Simulation summary

formula	space group	system	theory	shear modulus μ [GPa]	Young's modulus of elasticity [GPa]
Mg₂GaPN₄	Pmn2₁	-	r2SCAN	90	231
Y₅Ag₂Bi	I4/mcm	-	r2SCAN+rVV10	23	62
CuGeAsS	R3m	-	r2SCAN+rVV10	40	102
HfZrC₂	P4/mmm	-	r2SCAN	184	439
Ca3LaPd4	Amm2	-	r2SCAN	23	62
Ti₂AuAl	P4/mmm	-	r2SCAN	62	163
Pb₃ZrTi₂O₉	Pmm2	-	r2SCAN	44	113
Ni₇Si	Fm3̄m	-	r2SCAN	108	279
Ta3Ni4	I4/mmm	-	r2SCAN	90	239
V₄GaC₂	Cmcm	-	r2SCAN	118	301
Li₇Mg₆	R3̄m	-	r2SCAN	15	38
SrCu4Ga2	I4/mmm	-	r2SCAN	32	86
SrIr4Ge5As	I222	no spin	r2SCAN	51.1	138
CsCuSe₄	P2₁2₁2₁	-	r2SCAN+rVV10	12	30
CaNi₂Ge₂	I4/mmm	-	r2SCAN	45	118
BaAg4Te3	P4/mmm	-	r2SCAN+rVV10	13	37